Simulation summary

HfRuTiSi<sub>2</sub> (space group I-4m2, no. 119) by HISS → bulk modulus 195 GPa